Calculated properties

Formula & Case & Method & Remark & C_Q(¹⁷O) [MHz] & ηQ \\
\hline
amorphous InGaZnO4 of low density (5.24 g/cm³) & O atom (bonded to 1 In and 2 Ga; 2.78 Å from the defect) at an O vacancy holding two H (charge +2; as one H on metal and a hydroxyl; the missing O was bonded to 2 Ga and 1 Zn; nearest metals Ga at 1.8 Å, Zn at 2.0 Å, Ga at 2.7 Å, Zn at 3.1 Å and Zn at 3.6 Å) & DFT (r2SCAN) & such values missed their lab check; a learned potential made the glass & 5.05 & 0.39 \\